DFT results

At the r²SCAN+rVV10 level, MnPdTe2 [R3m, rhombohedral] shows a mean Bader charge (Mn) of 0.90 e, a mean Bader charge (Pd) of -0.35 e and a mean Bader charge (Te) of -0.28 e. According to r2SCAN, BiInO3 [Pnma] has a mean Bader charge (Bi) of 1.91 e, a mean Bader charge (In) of 1.96 e and a mean Bader charge (O) of -1.29 e. According to r²SCAN+rVV10, Au2TeSe [Cm, monoclinic] has a mean Bader charge (Au) of -0.07 e, a mean Bader charge (Te) of 0.32 e and a mean Bader charge (Se) of -0.18 e. According to r²SCAN+rVV10, KSbCl6 [C2/c, monoclinic] has a mean Bader charge (K) of 0.87 e, a mean Bader charge (Sb) of 2.36 e and a mean Bader charge (Cl) of -0.54 e. At the r²SCAN+rVV10 level, K6InSb3 [P1, triclinic] shows a mean Bader charge (K) of 0.74 e, a mean Bader charge (In) of 0.22 e and a mean Bader charge (Sb) of -1.55 e. According to r2SCAN, Y3Rh4P4 [Immm, orthorhombic] has a mean Bader charge (Y) of 1.72 e, a mean Bader charge (Rh) of -0.42 e and a mean Bader charge (P) of -0.87 e. At the r²SCAN+rVV10 level, SrLa3Y2Te6 [C2/m] shows a mean Bader charge (Sr) of 1.39 e, a mean Bader charge (La) of 1.47 e, a mean Bader charge (Y) of 1.69 e and a mean Bader charge (Te) of -1.53 e. According to r2SCAN, YCuAu4Zn2 [R-3m, rhombohedral] has a mean Bader charge (Y) of 1.87 e, a mean Bader charge (Cu) of 0.33 e, a mean Bader charge (Au) of -0.81 e and a mean Bader charge (Zn) of 0.52 e. According to r²SCAN+rVV10, CsGd2CuTeS3 [Cmcm, orthorhombic] has a mean Bader charge (Cs) of 0.79 e, a mean Bader charge (Gd) of 1.86 e, a mean Bader charge (Cu) of 0.46 e, a mean Bader charge (Te) of -1.25 e and a mean Bader charge (S) of -1.24 e. According to r2SCAN, SrPt2InGe [P21/m, monoclinic] has a mean Bader charge (Sr) of 1.45 e, a mean Bader charge (Pt) of -1.14 e, a mean Bader charge (In) of 0.44 e and a mean Bader charge (Ge) of 0.38 e. At the r2SCAN level, BaRuAl4 [Pmma] shows a mean Bader charge (Ba) of 1.14 e, a mean Bader charge (Ru) of -4.62 e and a mean Bader charge (Al) of 0.87 e. According to r2SCAN, Sr16Cu8O16(BO3)(CO3)7 [P1, triclinic] has a mean Bader charge (Sr) of 1.63 e, a mean Bader charge (Cu) of 1.10 e, a mean Bader charge (B) of 2.40 e, a mean Bader charge (C) of 2.36 e and a mean Bader charge (O) of -1.35 e. According to r²SCAN+rVV10, C6H14N4 [C2/c, monoclinic] has a mean Bader charge (C) of 0.63 e, a mean Bader charge (H) of 0.05 e and a mean Bader charge (N) of -1.10 e. According to r2SCAN, HfVB3 [Cmcm, orthorhombic] has a mean Bader charge (Hf) of 1.71 e, a mean Bader charge (V) of 1.10 e and a mean Bader charge (B) of -0.94 e. At the r²SCAN+rVV10 level, C10H18N2O6 [P21, monoclinic] shows a mean Bader charge (C) of 0.57 e, a mean Bader charge (H) of 0.24 e, a mean Bader charge (O) of -1.27 e and a mean Bader charge (N) of -1.17 e. At the r2SCAN level, TaVO5 [Pnma, orthorhombic] shows a mean Bader charge (Ta) of 3.11 e, a mean Bader charge (V) of 2.33 e and a mean Bader charge (O) of -1.09 e. According to r2SCAN, LaNiP2 [I-4m2, tetragonal] has a mean Bader charge (La) of 1.61 e, a mean Bader charge (Ni) of -0.07 e and a mean Bader charge (P) of -0.77 e. According to r²SCAN+U, La2CoF8 [C2/m, monoclinic] has a mean Bader charge (La) of 2.39 e, a mean Bader charge (Co) of 1.57 e and a mean Bader charge (F) of -0.79 e. According to r²SCAN+rVV10, Ca2YHfBi4 [P2/m, monoclinic] has a mean Bader charge (Ca) of 1.39 e, a mean Bader charge (Y) of 1.67 e, a mean Bader charge (Hf) of 1.57 e and a mean Bader charge (Bi) of -1.51 e. According to r2SCAN, BaSrBiSbO6 [R3, rhombohedral] has a mean Bader charge (Ba) of 1.58 e, a mean Bader charge (Sr) of 1.64 e, a mean Bader charge (Bi) of 1.98 e, a mean Bader charge (Sb) of 3.00 e and a mean Bader charge (O) of -1.37 e. According to r2SCAN, Sc12Cu5In [Immm, orthorhombic] has a mean Bader charge (Sc) of 1.12 e, a mean Bader charge (Cu) of -2.14 e and a mean Bader charge (In) of -2.70 e. According to r2SCAN, Sr6Al7O16F [I-42d, tetragonal] has a mean Bader charge (Sr) of 1.63 e, a mean Bader charge (Al) of 2.56 e, a mean Bader charge (O) of -1.68 e and a mean Bader charge (F) of -0.87 e. At the r²SCAN+U level, SrLa2Mn3O9 [P-3c1, trigonal] shows a mean Bader charge (Sr) of 1.62 e, a mean Bader charge (La) of 2.16 e, a mean Bader charge (Mn) of 1.87 e and a mean Bader charge (O) of -1.28 e. At the r2SCAN level, Sc2ZnC [P63/mmc] shows a mean Bader charge (Sc) of 1.62 e, a mean Bader charge (Zn) of -1.01 e and a mean Bader charge (C) of -2.23 e. At the r²SCAN+U level, HgPuV2O8 [C2/m, monoclinic] shows a mean Bader charge (Hg) of 1.18 e, a mean Bader charge (Pu) of 2.61 e, a mean Bader charge (V) of 2.30 e and a mean Bader charge (O) of -1.05 e. At the r2SCAN level, Ba2AlSi [P21/m, monoclinic] shows a mean Bader charge (Ba) of 1.11 e, a mean Bader charge (Al) of -0.08 e and a mean Bader charge (Si) of -2.14 e. At the r2SCAN level, Y2Fe2Rh2IrB4 [Fmmm, orthorhombic] shows a mean Bader charge (Y) of 1.78 e, a mean Bader charge (Fe) of -0.11 e, a mean Bader charge (Rh) of -0.37 e, a mean Bader charge (Ir) of -0.96 e and a mean Bader charge (B) of -0.41 e. According to r2SCAN, NbV2Sn [P4/mmm, tetragonal] has a mean Bader charge (Nb) of 0.06 e, a mean Bader charge (V) of 0.37 e and a mean Bader charge (Sn) of -0.80 e. According to r2SCAN, BaPd2Si [R-3m] has a mean Bader charge (Ba) of 1.26 e, a mean Bader charge (Pd) of -0.72 e and a mean Bader charge (Si) of 0.17 e. At the r2SCAN level, marcasite FeTe2 [Pnnm, orthorhombic] shows a mean Bader charge (Fe) of 0.27 e and a mean Bader charge (Te) of -0.14 e. At the r²SCAN+U level, CsNpI4 [C2/c, monoclinic] shows a mean Bader charge (Cs) of 0.85 e, a mean Bader charge (Np) of 1.86 e and a mean Bader charge (I) of -0.68 e. At the r2SCAN level, FeRh8Pt2 [C2/m] shows a mean Bader charge (Fe) of 0.79 e, a mean Bader charge (Rh) of -0.03 e and a mean Bader charge (Pt) of -0.28 e.